Simulation summary

Crystal & Case & Functional & Remark & Result \\
\hline
amorphous In-Ga oxide (In:Ga = 1:5) & Ga atom (bonded to 5 O; 3.53 Å from the defect) at interstitial H (charge -1; as H on metal; nearest metals Ga at 1.5 Å, Ga at 2.2 Å, Ga at 2.6 Å, Ga at 3.2 Å and Ga at 3.3 Å) & LAK on r2SCAN geometries & such values missed their lab check; a learned potential made the glass; usually not the lowest form at this charge & quadrupole coupling C_Q of ⁷¹Ga -11.8 MHz \\
amorphous Ga-Zn mixed oxide with a molar Ga-to-Zn ratio of 2:1 & Ga atom (bonded to 4 O; to 5 O without the defect; 2.36 Å from the defect) at an O vacancy (charge +2; the missing O was bonded to 3 Ga and 1 Zn; nearest metals Ga at 2.4 Å, Ga at 2.4 Å, Ga at 2.5 Å, Zn at 2.7 Å and Zn at 3.0 Å) & HSE06 on r2SCAN geometries & such values missed their lab check; a learned potential made the glass; includes a lasting rearrangement of the glass & quadrupole coupling C_Q of ⁷¹Ga -18.1 MHz \\
amorphous Ga-Zn mixed oxide with a molar Ga-to-Zn ratio of 5:1 & Ga atom (bonded to 5 O; 2.56 Å from the defect) at interstitial H (charge +1; as a hydroxyl; nearest metals Ga at 2.4 Å, Zn at 2.5 Å, Zn at 2.5 Å, Ga at 2.6 Å and Ga at 2.8 Å) & r2SCAN meta-GGA & such values missed their lab check; a learned potential made the glass & quadrupole coupling C_Q of ⁷¹Ga -7.4 MHz; field-gradient asymmetry η 0.64 \\
a-InGaZnO (In:Ga:Zn = 1:4:1) & Ga atom (bonded to 5 O at 1.85 to 2.26 Å), quenched structure 3, no defects & LAK on r2SCAN geometries & such values missed their lab check; a learned potential made the glass & quadrupole coupling C_Q of ⁷¹Ga -18.0 MHz \\
amorphous In-Ga oxide (In:Ga = 1:2) & Ga atom (bonded to 4 O; 3.65 Å from the defect) at interstitial H (charge +1; as a hydroxyl; nearest metals Ga at 2.4 Å, Ga at 2.4 Å, Ga at 3.0 Å, Ga at 3.1 Å and In at 3.4 Å) & HSE06 on r2SCAN geometries & such values missed their lab check; a learned potential made the glass & quadrupole coupling C_Q of ⁷¹Ga -18.0 MHz \\
amorphous Ga2O3 (a-Ga2O3) & Ga atom (bonded to 6 O at 1.87 to 2.07 Å), quenched structure 6, no defects & r2SCAN with semicore states & such values missed their lab check; a learned potential made the glass & quadrupole coupling C_Q of ⁷¹Ga -11.7 MHz \\